Calculated properties

When the aqueous-phase H2O2/HCl oxidation of the Si–Si bond in a SiHF2-SiH3 cluster representing silicon (stepwise oxidation by 1 molar preassociated etchant with 3 added explicit waters) is calculated with PBE0-D3(BJ)/SMD//B3LYP-D4 (remark: this method missed its lab check), the activation free energy at 25 °C (largest rise from the reactants or any earlier minimum) is 67.9 kJ/mol and the log10 of the Eyring rate constant per bond (s⁻¹) at 25 °C and 1 M preassociated etchant is 0.9.
When a 2-atom Pd cluster on α-cristobalite SiO2(101) with 2.4 OSiMe3 and 2.4 OH per nm² (lowest form found, unreacted with the surface) is calculated with PBEsol (remark: the same calculation in r2SCAN+rVV10 missed its lab check; may include a change of the surface itself; an atom lies within the surface; rests on an intact structure that is metastable against reacting with the surface), the E_b = [n E_adatom/slab − E_cluster/slab − (n − 1) E_slab]/n is 0.12 eV, the E_detach (one atom to an isolated adatom) is 0.24 eV, the formation energy per atom relative to the bulk metal is 2.30 eV and the E_b/n relative to isolated gas-phase atoms (positive = bound) is 2.14 eV.
When the intermediate in the aqueous cleavage of the Ge-Ge bond of GeH-Ge at a corner of a ten-atom cage cut from germanium and capped with H, as on a (111) face (a cluster model of germanium) by HF2⁻ (3 further explicit waters, etchant at 1 mol/L, direct path with no adduct; at this point: with the bond broken and a new group on the center) is calculated with B3LYP-D4/C-PCM, the interatomic distance r(Ge-Ge) for the bond to the departing group is 3.781 Å, the Ge–F distance to the incoming group is 1.873 Å and the entering group–reaction centre–leaving group bond angle is 171 deg.
We ran r2SCAN on P diffusion along the Cu(111)/N-terminated TiN(111) coincidence interface (near-coincidence 4:3 cell, rotated through 30°, TiN layer under -2.4% and -2.4% in-plane strain) (remark: this method missed its lab check; an idealized interface) and found that its sum of migration energy along [-101] and any defect formation energy is 1.59 eV, its sum of migration energy along [1-21] and any defect formation energy is 1.59 eV, its minimum activation energy over directions, referenced to bulk diffusion is 0.09 eV and its E_a,gb(min) − E_a,bulk + ΔE_seg is -0.13 eV.
When Mg at the Mo(110)/TiN(111) coincidence interface with N-terminated TiN (1 solute per 0.98 nm², 14:13 surface unit cell match, twist angle 0.8°, TiN strain 0.2% and -2.7%) is calculated with RPBE (remark: the same calculation in r2SCAN missed its lab check; an idealized interface, with no sites tried inside the TiN; the fracture surfaces are metastable), the change in Griffith work of interfacial separation per solute atom (Rice-Wang, negative if embrittling), solute on the molybdenum fracture surface is -0.76 eV.
When vacancy-mediated migration of Pd in Os (P63/mmc, hexagonal) (Os-site substitutional–vacancy pair, vacancy also on the Os site) is calculated with RPBE on r2SCAN geometries (remark: the same calculation in r2SCAN missed its lab check on differences between solutes), the activation energy of diffusion with equilibrium vacancies is 5.67 eV and the activation energy of diffusion at a fixed vacancy concentration is 2.60 eV.
We ran PBEsol on (La, Ga) co-substituted perovskite BaTiO3 (1 La on Ba sites and 1 Ga on Ti sites per 8 formula units) (single quasirandom supercell, fully relaxed at zero pressure, R3m phase, pseudocubic lattice parameters a ≤ b ≤ c) (remark: not checked against measurements; the cell is polar, so this may be a frozen ferroelectric's response; includes local shifts around the defects) and found that its ionic polarisation (point-charge model, formal valences) is 16.5 μC/cm2.
When a single Ir adatom on monolayer WSe2 is calculated with rev-vdW-DF2 (remark: the same calculation in r2SCAN+rVV10 missed its lab check on metal adatoms), the energy change on adsorbing an isolated atom on the surface (negative if bound) is -2.837 eV.
When diffusion of C along the Σ11 (113)[1-10] symmetric tilt GB in fcc Ag is calculated with PBEsol (remark: the same calculation in r2SCAN missed its lab check), the interstitial C migration energy along [1-10] is 0.87 eV and the interstitial C migration energy along [33-2] is 1.07 eV.
We ran r2SCAN+rVV10 on the etch step Br2(g) → Br (on a further Si) + Br (on a further Si), with the surface's Si-Si parted (the first reaction of Br2 near the Si-Si back bond of (*Si)SiF3; once the site has reacted with 2 F2) on fluorine-passivated Si(100)-2×1 surface with one fluorine atom on each dimer atom (1.18 nm² surface cell) and found that its TS bond distance of the Br–Br bond cleaved in the reaction is 2.35 Å.
We ran ωB97X-D3(BJ) on the transition state of the gas-phase ligand exchange SiH2I2 + SiH2I2 → SiHI3 + SiH3I (on the singlet potential energy surface) and found that its interatomic distance R(Si-H) of the incipient bond is 1.63 Å and its Mayer bond order of the incipient Si···H bond is 0.42.
We ran r2SCAN+rVV10 on polar orthorhombic (Pca21) HfO2 with Er on 6.25% of the cation sites and compensating vacancies on 1.56% of the O sites ((001) film at -2% biaxial strain, one quasi-random Hf30Er2O63 cell, uniform polarization reversal with oxygen crossing the cation planes, through Pbcm) (remark: not checked against measurements) and found that its switching barrier E_b is 145.0 meV per formula unit, its energy of the switched state relative to the initial state, with the dopant sites unchanged is 2.4 meV per formula unit and its P_sp (half the switching charge along c) is 66.6 μC/cm2.
We ran LC-ωPBE-D3(BJ)/SMD//B3LYP-D4 on the cleavage of the Ta–O bond by NH3 in water for the TaO(OH)2-OTaO(OH)2 cluster model of Ta2O5 (3 additional explicit waters, etchant concentration 1 mol L⁻¹, via initial coordination of the entering ligand to the metal, not the lowest route located) (remark: this method missed its lab check; the metal has fewer neighbors than in many solids, so may react far more easily than its film; the metal may hold too few waters; ωB97M-V's barriers on metals are below measured ones; forms with a further bridge, which can be much lower, were left out) and found that its activation free energy at 25 °C (largest rise from the reactants or any earlier minimum) is 78.3 kJ/mol.
We ran G0W0@ωB97X-D3(BJ)//ωB97X-D3(BJ) on gaseous Nb(NtBu)Br3 (name: tribromo(tert-butylimido)niobium) (remark: not checked against measurements) and found that its ionization energy of occupied level 1, counted from the highest, degenerate levels grouped is 9.9 eV, its ionization energy of occupied level 2, counted from the highest, degenerate levels grouped is 10.5 eV, its ionization energy of occupied level 3, counted from the highest, degenerate levels grouped is 11.1 eV, its ionization energy of occupied level 4, counted from the highest, degenerate levels grouped is 11.2 eV, its ionization energy of occupied level 5, counted from the highest, degenerate levels grouped is 11.8 eV and its ionization energy of occupied level 6, counted from the highest, degenerate levels grouped is 12.2 eV.
When SiH2I2* on Ni/Si-terminated NiSi(111) precovered with 6.9 Cl*/nm² (surface cell area 1.16 nm²) is calculated with RPBE//rev-vdW-DF2 (remark: the same calculation in rev-vdW-DF2 missed its lab check on clean surfaces; it may split as it lands; an adsorbed state may be short-lived; it binds differently on the clean surface), the adsorption energy difference from the bare surface (positive if weaker) is 0.10 eV.
When a Ga atom (bonded to 4 O at 1.79 to 1.89 Å) in amorphous indium-gallium oxide (2:1 In:Ga) (quenched structure 3, no defects) is calculated with LAK on r2SCAN geometries (remark: such values missed their lab check; a learned potential made the glass), the C_Q (e²qQ/h) of ⁷¹Ga is -22.4 MHz.
We ran DD-PBE0 on HSE06 geometries on the (Mg_Zr + Ta_Zr) complex in baddeleyite (ZrO2) (charge 0, spin 1/2, about C1 symmetry, nucleus: O with 1 Mg at 2.18 Å and 2 Zr at 2.20 to 2.26 Å, with the most spin) (remark: this charge is never the stable one) and found that its ¹⁷O Fermi contact term is -40.5 MHz, its electron–nuclear dipolar coupling constant T for ¹⁷O (A∥ = A_iso + 2T) is -125 MHz, its quadrupolar coupling constant χ of oxygen-17 is -14.8 MHz and its spin density integrated over the atom's Voronoi cell is 0.856 electrons.
When polar orthorhombic (Pca21) Hf0.5Zr0.5O2 with Y on 12.5% of the cation sites and F on 6.25% of the anion sites (stress-free, one quasi-random Hf14Zr14Y4O60F4 cell, single domain, axis 1 the long one and 3 along the polarization as counted from fluorite) is calculated with HSE06 (remark: not checked against measurements), the C44 is 86 GPa, the C55 is 76 GPa and the C66 is 111 GPa.
We ran RPBE on rescaled r2SCAN geometries on a free-standing [100] nanowire (d = 1.02 nm) of Nb3Al (Pm-3n, cubic) (24-atom Al6Nb18 repeat unit) and found that its maximum magnetic moment per atomic site is 0.39 μB, its lowest signed atom-resolved magnetic moment (positive along the largest moment) is -0.12 μB and its sum of local magnetic moments per 24-atom cell is 1.20 μB.
When the band of the rock of CH3 bonded to N (mixed with the antisymmetric N-C stretch of CH3 bonded to N; the 3rd highest in wavenumber of 3 such; 6 modes per cell) at the reacting site after the step O-H* + Hf(NMe2)4 → O-Hf(NMe2)3* + HNMe2 on AlN(10-10) surface with each top-layer Al capped by one OH and each top-layer N by one H (cell area 0.9 nm²) is calculated with rev-vdW-DF2 (remark: not checked against measurements; the product may have lower forms), the infrared band strength per cell for out-of-plane polarisation is 8.8 km/mol.
When vacancy-mediated migration of Na in TaC (Fm-3m, cubic) (Ta-site substitutional–vacancy pair, vacancy also on the Ta site) is calculated with optB86b-vdW on r2SCAN geometries (remark: not checked against measurements), the E_b(solute–vacancy), with E_b > 0 for attraction is -0.18 eV.
When an anatase TiO2 supercell of 16 formula units with 1 Nd and 1 Ta substituting for Ti (energetically preferred among sampled configurations, mechanically free, P1 structure) is calculated with r2SCAN+rVV10 (remark: not checked against measurements; 4f levels left out), the proportion of the valence band edge derived from oxygen states is 0.96 and the Ti-projected weight of the conduction band edge is 0.95.
We ran LAK on r2SCAN geometries on an O atom (bonded to 1 In, 1 Ga and 2 Zn at 1.84 to 2.11 Å) in amorphous indium gallium zinc oxide with an atomic ratio of In:Ga:Zn = 5:1:6 (quenched structure 5, no defects) (remark: such values missed their lab check; a learned potential made the glass) and found that its nuclear quadrupole coupling constant C_Q of ¹⁷O is 2.37 MHz.
When interfacial Ag in the Mo(110)/SiO2(0001) coincidence interface (crystalline SiO2, α-quartz structure, O-terminated) (1 solute per 1.19 nm², 17:6 surface unit cell match, twist angle 4.7°, SiO2 strain -0.9% and -4.3%) is calculated with r2SCAN (remark: not checked against measurements; an idealized interface, with no sites tried inside the SiO2; the partner has distorted; the conductor would break within itself first; the fracture surfaces are metastable; the bare oxygen-rich face may have a lower form), the surface segregation energy, substitutional solute in bulk Mo to the Mo fracture surface, negative if bound is -3.21 eV.